Simulation summary

RS-DDH predicts that tetragonal cesium lithium cadmium sulfide CsLiCdS2 in #119 has a calculated direct gap Eg,dir of 3.647 eV.

DFT-PBEsol predicts that half-Heusler TiPtGe in #216 (at p = 3 GPa) has a calculated direct gap Eg,dir of 1.843 eV.